Relaxed structures from a DFT study of Co on C's site at the 30° Shockley partial in C (Fd-3m)

They can include metastable forms and reference structures, such as a clean host or a free molecule. Learned potentials proposed many of the starting structures, and made any amorphous part.

The defect in the perfect supercell (C575Co, charge -2, net moment 3 μB), relaxed in r2SCAN:
576
Lattice="13.0796 -12.3316 0 13.0796 12.3316 0 0 0 10.0687" pbc="T T T"
C 13.078 -12.33 0.001
C 13.079 -10.788 0.001
C 14.53 -10.276 0.001
C 10.172 -8.73 0.001
C 14.529 -8.736 0.001
C 11.624 -8.217 0.001
C 15.979 -8.225 0.001
C 7.265 -6.676 0
C 11.623 -6.677 0.001
C 15.978 -6.683 0.003
C 8.717 -6.163 0
C 13.075 -6.165 0.001
C 17.425 -6.172 0.004
C 8.718 -4.622 0
C 13.074 -4.623 0.001
C 17.402 -4.622 0.022
C 5.813 -4.108 0
C 10.17 -4.109 0
C 14.524 -4.11 0.002
C 18.849 -4.124 0.001
C 5.812 -2.567 0
C 10.171 -2.569 0
C 14.528 -2.568 0.001
C 23.249 -2.567 0.002
C 2.905 -2.054 0
C 7.265 -2.054 0
C 11.624 -2.055 0
C 15.982 -2.054 0.001
C 20.344 -2.01 0.001
C 2.905 -0.514 0
C 7.265 -0.513 0
C 11.625 -0.515 0
C 15.984 -0.512 0.001
C 20.331 -0.479 0.022
C 24.707 -0.509 0.001
C 4.358 0 0.001
C 8.719 0 0
C 13.079 -0.001 0
C 17.437 0.003 0.001
C 21.8 0.015 0.004
C 4.357 1.54 0
C 8.719 1.541 0
C 13.079 1.54 0
C 17.437 1.545 0.001
C 21.799 1.551 0.003
C 5.811 2.054 0.001
C 10.174 2.053 0
C 14.532 2.056 0
C 18.889 2.064 0.002
C 23.253 2.063 0.001
C 5.809 3.593 0
C 10.175 3.591 0.002
C 14.533 3.597 0
C 18.89 3.602 0.001
C 7.264 4.113 0.002
C 11.628 4.109 0.001
C 15.986 4.112 0
C 20.344 4.115 0.001
C 11.629 5.65 0.001
C 7.264 5.654 0.002
C 15.986 5.654 0
C 8.74 6.149 0.033
C 13.082 6.165 0.001
C 17.439 6.169 0
C 13.085 7.707 0.002
C 17.44 7.71 0
C 10.196 8.207 0.033
C 14.535 8.221 0
C 14.532 9.763 0
C 11.622 10.277 0.002
C 8.826 7.631 0.178
C 12.351 -10.274 1.259
C 12.35 -8.733 1.259
C 16.71 -8.736 1.259
C 9.444 -8.217 1.259
C 13.802 -8.221 1.26
C 9.444 -6.677 1.259
C 13.801 -6.679 1.26
C 18.162 -6.681 1.259
C 6.538 -6.162 1.259
C 10.896 -6.164 1.259
C 15.251 -6.167 1.261
C 6.539 -4.622 1.258
C 10.896 -4.623 1.259
C 15.243 -4.623 1.266
C 19.617 -4.627 1.256
C 7.991 -4.109 1.258
C 12.347 -4.11 1.259
C 16.687 -4.112 1.268
C 21.092 -4.125 1.287
C 3.633 -2.568 1.259
C 7.992 -2.568 1.259
C 12.35 -2.569 1.259
C 16.706 -2.568 1.261
C 21.074 -2.567 1.256
C 5.086 -2.054 1.259
C 9.444 -2.055 1.259
C 13.803 -2.055 1.259
C 18.164 -2.054 1.256
C 22.525 -2.054 1.258
C 0.727 -0.512 1.259
C 5.085 -0.514 1.259
C 9.445 -0.514 1.259
C 13.804 -0.514 1.259
C 18.162 -0.508 1.261
C 22.525 -0.509 1.259
C 2.179 0.001 1.259
C 6.538 0 1.259
C 10.899 -0.002 1.259
C 15.258 0.001 1.259
C 19.612 0.025 1.268
C 23.978 0.003 1.259
C 2.178 1.542 1.259
C 6.538 1.54 1.259
C 10.9 1.537 1.259
C 15.258 1.542 1.259
C 23.978 1.545 1.259
C 19.613 1.556 1.266
C 3.631 2.055 1.259
C 7.992 2.053 1.26
C 12.354 2.053 1.259
C 16.711 2.058 1.259
C 21.07 2.064 1.261
C 7.994 3.592 1.261
C 12.354 3.594 1.259
C 16.712 3.599 1.259
C 21.07 3.603 1.26
C 5.083 4.11 1.259
C 9.455 4.091 1.272
C 13.807 4.11 1.259
C 18.164 4.116 1.259
C 9.457 5.616 1.275
C 13.809 5.652 1.259
C 18.165 5.656 1.259
C 6.538 6.166 1.258
C 10.91 6.158 1.266
C 15.261 6.167 1.259
C 10.937 7.709 1.275
C 15.263 7.709 1.259
C 12.374 8.219 1.272
C 16.714 8.223 1.259
C 12.357 9.764 1.261
C 13.807 10.278 1.26
C 13.078 -10.789 2.518
C 14.531 -10.275 2.518
C 10.171 -8.732 2.518
C 14.53 -8.734 2.518
C 11.623 -8.219 2.518
C 15.983 -8.221 2.518
C 7.265 -6.676 2.518
C 11.622 -6.678 2.518
C 15.981 -6.68 2.518
C 8.717 -6.163 2.517
C 13.074 -6.165 2.518
C 17.435 -6.166 2.518
C 8.717 -4.622 2.517
C 13.071 -4.624 2.52
C 17.432 -4.624 2.518
C 5.813 -4.108 2.517
C 10.169 -4.109 2.517
C 14.521 -4.111 2.52
C 18.891 -4.114 2.514
C 5.813 -2.568 2.517
C 10.17 -2.569 2.517
C 14.528 -2.568 2.519
C 18.892 -2.569 2.515
C 23.254 -2.568 2.518
C 2.908 -2.054 2.518
C 7.265 -2.054 2.517
C 11.624 -2.056 2.517
C 15.982 -2.054 2.518
C 20.348 -2.053 2.514
C 2.907 -0.513 2.518
C 7.265 -0.514 2.517
C 11.625 -0.516 2.517
C 15.983 -0.512 2.518
C 20.342 -0.507 2.518
C 24.706 -0.512 2.518
C -0.001 0.001 2.518
C 4.359 0.001 2.518
C 8.719 -0.002 2.518
C 13.078 -0.001 2.517
C 17.437 0.003 2.518
C 21.798 0.004 2.518
C 4.359 1.542 2.518
C 8.72 1.538 2.518
C 13.08 1.54 2.517
C 17.437 1.546 2.519
C 21.797 1.546 2.518
C 10.176 2.046 2.521
C 5.812 2.055 2.518
C 14.533 2.055 2.517
C 18.889 2.067 2.52
C 23.25 2.058 2.518
C 5.812 3.596 2.518
C 10.178 3.581 2.522
C 14.534 3.597 2.517
C 18.889 3.604 2.519
C 7.266 4.109 2.518
C 11.63 4.105 2.52
C 15.986 4.112 2.517
C 20.344 4.116 2.518
C 7.265 5.65 2.518
C 11.633 5.647 2.52
C 15.988 5.654 2.517
C 8.723 6.157 2.523
C 13.086 6.164 2.52
C 17.44 6.169 2.517
C 8.716 7.71 2.543
C 13.096 7.708 2.522
C 17.441 7.71 2.517
C 10.181 8.221 2.523
C 14.542 8.222 2.521
C 14.536 9.764 2.518
C 11.627 10.277 2.518
C 12.351 -10.275 3.776
C 12.35 -8.734 3.776
C 16.711 -8.735 3.776
C 9.444 -8.218 3.776
C 13.803 -8.22 3.776
C 9.443 -6.677 3.776
C 13.802 -6.679 3.776
C 18.163 -6.679 3.776
C 6.538 -6.162 3.776
C 10.895 -6.164 3.776
C 15.254 -6.166 3.776
C 6.539 -4.622 3.776
C 10.894 -4.623 3.776
C 15.252 -4.624 3.776
C 19.617 -4.624 3.776
C 7.991 -4.109 3.776
C 12.345 -4.111 3.776
C 16.708 -4.111 3.776
C 21.078 -4.114 3.776
C 3.635 -2.567 3.776
C 7.992 -2.568 3.776
C 12.349 -2.569 3.776
C 16.71 -2.568 3.776
C 21.072 -2.567 3.776
C 5.087 -2.054 3.776
C 9.444 -2.056 3.776
C 13.802 -2.055 3.776
C 18.166 -2.056 3.776
C 22.526 -2.054 3.776
C 0.727 -0.512 3.776
C 5.086 -0.513 3.776
C 9.445 -0.516 3.776
C 13.804 -0.514 3.776
C 18.164 -0.512 3.776
C 22.524 -0.511 3.776
C 2.179 0.001 3.776
C 6.539 0 3.776
C 10.9 -0.005 3.776
C 15.257 0.001 3.776
C 19.618 0.005 3.776
C 23.978 0.002 3.776
C 2.179 1.542 3.776
C 6.539 1.54 3.776
C 10.902 1.532 3.776
C 15.258 1.543 3.776
C 19.616 1.548 3.776
C 23.977 1.543 3.776
C 3.631 2.056 3.776
C 7.993 2.053 3.776
C 12.355 2.051 3.776
C 16.71 2.059 3.776
C 21.07 2.06 3.776
C 7.993 3.593 3.776
C 12.357 3.592 3.776
C 16.712 3.6 3.776
C 21.07 3.601 3.776
C 5.085 4.111 3.776
C 9.45 4.101 3.776
C 13.809 4.109 3.776
C 18.164 4.118 3.776
C 9.447 5.644 3.776
C 13.812 5.651 3.776
C 18.165 5.657 3.776
C 6.539 6.165 3.776
C 10.904 6.163 3.776
C 15.264 6.167 3.776
C 10.907 7.709 3.776
C 15.269 7.709 3.776
C 12.363 8.221 3.776
C 16.717 8.223 3.776
C 12.356 9.764 3.776
C 13.808 10.278 3.776
C 13.078 -10.789 5.034
C 14.531 -10.275 5.034
C 10.171 -8.732 5.034
C 14.53 -8.734 5.034
C 11.623 -8.219 5.034
C 15.983 -8.221 5.034
C 7.265 -6.676 5.034
C 11.622 -6.678 5.034
C 15.981 -6.68 5.034
C 8.717 -6.163 5.035
C 13.074 -6.165 5.034
C 17.435 -6.166 5.034
C 8.717 -4.622 5.035
C 13.071 -4.624 5.032
C 17.432 -4.624 5.034
C 5.813 -4.108 5.035
C 10.169 -4.109 5.035
C 14.521 -4.111 5.032
C 18.891 -4.114 5.038
C 5.813 -2.568 5.035
C 10.17 -2.569 5.035
C 14.528 -2.568 5.033
C 18.892 -2.569 5.037
C 23.254 -2.568 5.034
C 2.908 -2.054 5.034
C 7.265 -2.054 5.035
C 11.624 -2.056 5.035
C 15.982 -2.054 5.034
C 20.348 -2.053 5.038
C 2.907 -0.513 5.034
C 7.265 -0.514 5.035
C 11.625 -0.516 5.035
C 15.983 -0.512 5.034
C 20.342 -0.507 5.034
C 24.706 -0.512 5.034
C -0.001 0.001 5.034
C 4.359 0.001 5.034
C 8.719 -0.002 5.034
C 13.078 -0.001 5.035
C 17.437 0.003 5.034
C 21.798 0.004 5.034
C 4.359 1.542 5.034
C 8.72 1.538 5.034
C 13.08 1.54 5.035
C 17.437 1.546 5.033
C 21.797 1.546 5.034
C 10.176 2.046 5.031
C 5.812 2.055 5.034
C 14.533 2.055 5.035
C 18.889 2.067 5.032
C 23.25 2.058 5.034
C 5.812 3.596 5.035
C 10.178 3.581 5.03
C 14.534 3.597 5.035
C 18.889 3.604 5.032
C 7.266 4.109 5.034
C 11.63 4.105 5.032
C 15.986 4.112 5.035
C 20.344 4.116 5.034
C 7.265 5.65 5.034
C 11.633 5.647 5.032
C 15.988 5.654 5.035
C 8.723 6.157 5.029
C 13.086 6.164 5.032
C 17.44 6.169 5.035
C 8.716 7.71 5.008
C 13.096 7.708 5.03
C 17.441 7.71 5.035
C 10.181 8.221 5.029
C 14.542 8.222 5.031
C 14.536 9.764 5.034
C 11.627 10.277 5.034
C 12.351 -10.274 6.293
C 12.35 -8.733 6.293
C 16.71 -8.736 6.293
C 9.444 -8.217 6.293
C 13.802 -8.221 6.292
C 9.444 -6.677 6.293
C 13.801 -6.679 6.292
C 18.162 -6.681 6.293
C 6.538 -6.162 6.293
C 10.896 -6.164 6.293
C 15.251 -6.167 6.291
C 6.539 -4.622 6.293
C 10.896 -4.623 6.293
C 15.243 -4.623 6.286
C 19.618 -4.627 6.296
C 7.991 -4.109 6.293
C 12.347 -4.11 6.293
C 16.687 -4.112 6.284
C 21.092 -4.125 6.265
C 3.633 -2.568 6.293
C 7.992 -2.568 6.293
C 12.35 -2.569 6.293
C 16.706 -2.568 6.291
C 21.075 -2.567 6.296
C 5.086 -2.054 6.293
C 9.444 -2.055 6.293
C 13.803 -2.055 6.293
C 18.164 -2.054 6.296
C 22.525 -2.054 6.294
C 0.727 -0.512 6.293
C 5.085 -0.514 6.293
C 9.445 -0.514 6.293
C 13.804 -0.514 6.293
C 18.162 -0.508 6.291
C 22.525 -0.509 6.293
C 2.179 0.001 6.293
C 6.538 0 6.293
C 10.899 -0.002 6.293
C 15.258 0.001 6.293
C 19.612 0.025 6.284
C 23.978 0.003 6.293
C 2.178 1.542 6.293
C 6.538 1.54 6.293
C 10.9 1.537 6.293
C 15.258 1.542 6.293
C 23.978 1.545 6.293
C 19.613 1.556 6.286
C 3.631 2.055 6.293
C 7.992 2.053 6.292
C 12.354 2.053 6.293
C 16.711 2.058 6.293
C 21.07 2.064 6.291
C 7.994 3.592 6.291
C 12.354 3.594 6.293
C 16.712 3.599 6.293
C 21.07 3.603 6.292
C 5.083 4.11 6.293
C 9.455 4.091 6.28
C 13.807 4.11 6.293
C 18.164 4.116 6.293
C 9.457 5.616 6.277
C 13.809 5.652 6.293
C 18.165 5.656 6.293
C 6.538 6.166 6.294
C 10.91 6.158 6.286
C 15.261 6.167 6.293
C 10.937 7.709 6.277
C 15.263 7.709 6.293
C 12.373 8.219 6.28
C 16.714 8.223 6.293
C 12.357 9.764 6.291
C 13.807 10.278 6.292
C 8.827 7.631 7.373
C 15.978 -6.683 7.549
C 17.425 -6.172 7.548
C 17.402 -4.622 7.53
C 23.249 -2.567 7.55
C 20.331 -0.479 7.53
C 21.8 0.015 7.548
C 21.799 1.551 7.549
C 7.264 5.654 7.55
C 8.74 6.149 7.519
C 13.085 7.707 7.55
C 10.196 8.207 7.519
C 13.078 -12.33 7.551
C 13.079 -10.788 7.551
C 14.53 -10.276 7.551
C 10.172 -8.73 7.551
C 14.529 -8.736 7.551
C 11.624 -8.217 7.551
C 15.979 -8.225 7.551
C 7.265 -6.676 7.552
C 11.623 -6.677 7.551
C 8.717 -6.163 7.552
C 13.075 -6.165 7.551
C 8.718 -4.622 7.552
C 13.073 -4.623 7.551
C 5.813 -4.108 7.552
C 10.17 -4.109 7.552
C 14.524 -4.11 7.55
C 18.849 -4.124 7.551
C 5.812 -2.567 7.552
C 10.171 -2.569 7.552
C 14.528 -2.568 7.551
C 18.889 -2.567 7.555
C 2.905 -2.054 7.552
C 7.265 -2.054 7.552
C 11.624 -2.055 7.552
C 15.982 -2.054 7.551
C 20.344 -2.01 7.551
C 2.905 -0.514 7.552
C 7.265 -0.513 7.552
C 11.625 -0.515 7.552
C 15.984 -0.512 7.551
C 24.707 -0.509 7.551
C 4.358 0 7.551
C 8.719 0 7.552
C 13.079 -0.001 7.552
C 17.437 0.003 7.551
C 4.357 1.54 7.551
C 8.719 1.541 7.552
C 13.079 1.54 7.552
C 17.437 1.545 7.551
C 5.811 2.054 7.551
C 10.174 2.053 7.552
C 14.532 2.056 7.552
C 18.889 2.064 7.55
C 23.253 2.063 7.551
C 5.809 3.593 7.551
C 10.175 3.591 7.55
C 14.533 3.597 7.552
C 18.89 3.602 7.551
C 7.264 4.113 7.55
C 11.628 4.109 7.551
C 15.986 4.112 7.552
C 20.344 4.115 7.551
C 11.629 5.65 7.551
C 15.986 5.654 7.552
C 13.082 6.165 7.551
C 17.439 6.169 7.552
C 17.44 7.71 7.552
C 14.535 8.221 7.552
C 14.532 9.763 7.552
C 11.622 10.277 7.55
C 12.354 -10.268 8.81
C 12.353 -8.73 8.81
C 16.703 -8.747 8.81
C 9.444 -8.217 8.81
C 13.803 -8.219 8.81
C 9.444 -6.677 8.81
C 13.803 -6.678 8.81
C 18.142 -6.714 8.81
C 6.538 -6.163 8.81
C 10.897 -6.164 8.81
C 15.253 -6.166 8.81
C 19.577 -6.182 8.81
C 19.403 -4.699 8.81
C 6.539 -4.622 8.81
C 10.896 -4.623 8.81
C 15.249 -4.623 8.81
C 7.991 -4.109 8.81
C 12.348 -4.11 8.81
C 16.696 -4.11 8.81
Co 21.069 -4.108 8.81
C 3.633 -2.568 8.81
C 7.992 -2.568 8.81
C 12.35 -2.569 8.81
C 16.707 -2.568 8.81
C 21.07 -2.341 8.81
C 5.085 -2.054 8.81
C 9.444 -2.055 8.81
C 13.803 -2.055 8.81
C 18.164 -2.054 8.81
C 22.526 -2.011 8.81
C 0.724 -0.514 8.81
C 5.085 -0.513 8.81
C 9.445 -0.514 8.81
C 13.805 -0.514 8.81
C 18.163 -0.509 8.81
C 22.55 -0.48 8.81
C 2.176 -0.001 8.81
C 6.538 0.001 8.81
C 10.899 -0.001 8.81
C 15.258 0.001 8.81
C 19.613 0.016 8.81
C 23.988 0.024 8.81
C 2.175 1.538 8.81
C 6.538 1.542 8.81
C 10.9 1.539 8.81
C 15.258 1.542 8.81
C 19.614 1.551 8.81
C 23.986 1.555 8.81
C 3.625 2.049 8.81
C 7.992 2.057 8.81
C 12.353 2.054 8.81
C 16.711 2.058 8.81
C 21.071 2.062 8.81
C 7.992 3.599 8.81
C 12.353 3.595 8.81
C 16.712 3.599 8.81
C 21.071 3.601 8.81
C 5.067 4.093 8.81
C 9.449 4.112 8.81
C 13.806 4.111 8.81
C 18.164 4.115 8.81
C 9.45 5.652 8.81
C 13.808 5.652 8.81
C 18.165 5.655 8.81
C 10.9 6.165 8.81
C 15.26 6.167 8.81
C 10.9 7.704 8.81
C 15.262 7.709 8.81
C 12.352 8.218 8.81
C 16.713 8.223 8.81
C 12.349 9.762 8.81
C 13.803 10.276 8.81
C 18.889 -2.567 10.065
